Computed values

In3P2As (I-4m2) was studied in GFN1-xTB (tight binding), where its lowest ω_opt(Γ) (< 0 if imaginary) equals 36.71 cm^-1.